Calculated properties

Within r2SCAN, orthorhombic Au$_4$CuGa(010) (Cmmm) (10.9-Å-thick slab) is found to have a density of states within about 0.2 eV of the Fermi level of 0.312 states/eV per atom.
Within HSE06, the (100) surface of NbMo (P4/nmm) (9.0 Å film) (remark: doubtful) is found to have a density of states within about 0.2 eV of the Fermi level of 0.717 states/eV per atom.
tetragonal RuCuGa$_2$(110) (P4/mmm) (8.8-Å-thick slab) was studied in HSE06, where its density of states within about 0.2 eV of the Fermi level equals 0.267 states/eV per atom.
hexagonal Pd$_6$Sn$_2$Si(10$\bar{1}$0) (P$\bar{6}$2m) (18.0-Å-thick slab) was studied in vdW-DF-cx, where its density of states within about 0.2 eV of the Fermi level equals 0.277 states/eV per atom.